Computed values

## Lu3Ru (Pnma), axes c < a < b
DFT-r2SCAN results
lattice constant a: 7.168 Å
lattice constant b: 8.832 Å
lattice constant c: 6.128 Å

## anatase-phase TiO$_{2}$ with 1 Ba substituted for Ti and 1 O atom removed in a cell of 16 formula units, stress-free Pm cell, most stable ordering found, in the frame of the ideal anatase cell with a ≤ b
DFT (LDA) results
remark: not checked against measurements; the anatase cell is partly reconstructed
lattice constant a: 3.742 Å
lattice constant b: 3.775 Å
lattice constant c: 9.602 Å
volume per formula unit: 33.89 Å³
largest deviation of a cell angle from 90°: 1.9 degrees

## CaTiO$_{3}$ (perovskite), (001) film clamped to the lattice of SrMoO3, space group Pmn21, pseudocubic axes a ≤ b
r²SCAN+rVV10 results
remark: not checked against measurements
lattice constant a: 3.961 Å
lattice constant b: 3.961 Å
lattice constant c: 3.722 Å
volume per formula unit: 58.39 Å³
mean bond angle at the anions that join octahedra: 153.5 degrees

## Al- and Ta-codoped o-HfO$_{2}$ (Pca2₁), Al at 6.25% and Ta at 6.25% of the cation sublattice, (001) film, in-plane biaxial strain -2%, a single quasi-random Hf$_{28}$Al$_{2}$Ta$_{2}$O$_{64}$ configuration
DFT-PBEsol results
remark: not checked against measurements
lattice constant a: 5.125 Å
lattice constant b: 4.881 Å
lattice constant c: 5.086 Å

## zinc- and silicon-codoped wurtzite AlN, with 16.7% and 16.7% of cation sites occupied, respectively, (0001) film, in-plane biaxial strain +1%, a single quasi-random Al$_{32}$Zn$_{8}$Si$_{8}$N$_{48}$ configuration
r²SCAN+rVV10 results
remark: not checked against measurements
lattice constant a: 3.129 Å
lattice constant c: 4.970 Å

## NdScO$_{3}$ (perovskite), space group Pnma, zero stress, pseudocubic axes with a ≤ b ≤ c
r²SCAN+rVV10 results
lattice constant a: 3.996 Å
lattice constant b: 4.013 Å
lattice constant c: 4.013 Å
volume per formula unit: 64.31 Å³

## layered hexagonal GaN (layers constrained to be planar) co-doped with 2.08% Zn on the cation sublattice and 2.08% O on the anion sublattice, zero external stress, random alloy modelled by one Ga$_{47}$ZnN$_{47}$O SQS
DFT-r2SCAN results
remark: not checked against measurements
lattice constant a: 3.303 Å
lattice constant c: 4.753 Å

## TiO$_{2}$ in the rutile structure with Ti partially replaced by Al and Ta (1 and 1, respectively, in 8 formula units), most energetically favorable configuration examined, (101) film epitaxially constrained to the SnO$_{2}$ lattice, symmetry P1, ideal rutile parent-cell axes
DFT (LDA) results
remark: not checked against measurements; for one orientation of the dopants
lattice constant a: 4.709 Å
lattice constant b: 4.725 Å
lattice constant c: 2.907 Å
volume per formula unit: 32.26 Å³
largest deviation of a cell angle from 90°: 4.0 degrees

## halite-type Al$_{0.67}$Sc$_{0.33}$N with yttrium replacing 4.17% of the host cations, zero external stress, random alloy modelled by one Al$_{30}$Sc$_{16}$Y$_{2}$N$_{48}$ SQS
r²SCAN+rVV10 results
remark: not checked against measurements
lattice constant a: 4.257 Å

## rutile TiO2, (110) film strained 50% of the way to the lattice of SnO2, space group Ima2, the ideal rutile cell's axes a ≤ b
r²SCAN+rVV10 results
remark: not checked against measurements
lattice constant a: 4.586 Å
lattice constant b: 4.586 Å
lattice constant c: 3.076 Å
volume per formula unit: 32.33 Å³
largest deviation of a cell angle from 90°: 2.0 degrees

## 8-formula-unit anatase TiO$_{2}$ supercell with 4 Ce substituted for Ti, one special quasirandom structure, stress-free, space group P21, axes of the ideal anatase cell ordered a ≤ b
DFT-PBEsol results
remark: not checked against measurements; the anatase cell is probably only metastable; the anatase cell is partly reconstructed
lattice constant a: 4.099 Å
lattice constant b: 4.099 Å
lattice constant c: 10.377 Å
volume per formula unit: 43.56 Å³
largest deviation of a cell angle from 90°: 1.3 degrees

## layered hexagonal GaN doped with 16.7 cat% Dy, held flat, zero external stress, random alloy modelled by one Ga$_{40}$Dy$_{8}$N$_{48}$ SQS
r²SCAN+rVV10 results
remark: not checked against measurements
lattice constant a: 3.419 Å
lattice constant c: 4.756 Å